DFT results

RbK2US4 [#10]; r2SCAN+rVV10 shifted to the HSE06 gap; refractive index n at 54° from [100] (λ = 589 nm) 2.04; b-axis refractive index at 589 nm 2.25; index of refraction at 589 nm for light polarized 34° from the c-axis 2.34
C6H8N10O10 [#2]; r2SCAN+rVV10; effective mass of electrons at an angle of 6° to the normal of the ab plane 4.5 m_0; electron effective mass at 17° from the normal to the bc plane 8.9 m_0; effective electron mass along a direction 5° from [010] 17 m_0
Sn3S2Cl2 [C2/m]; r2SCAN+rVV10; formation enthalpy -0.77 eV/atom
Sc3Ni2Ag [#123]; r2SCAN; ρλ product along the least favorable axis 12.3 ×10⁻¹⁶ Ω m²